With LC-ωPBE, we obtain for a Ge dangling bond (backed by three Si) near the interface of SiO2 on relaxed Si0.75Ge0.25(001) (0.5 Å into the Si0.75Ge0.25 from interface 2, total charge 0, reaction: Ge• + H2O → Ge-OH + H) (remark: one path at one site in one model; the released atom ends up bonded, not free; not checked against measurements) an energy of the initial state relative to the neutral dangling bond alone and H2O in the gas of -0.07 eV and an energy of the transition state relative to the neutral dangling bond alone and H2O in the gas of 2.01 eV.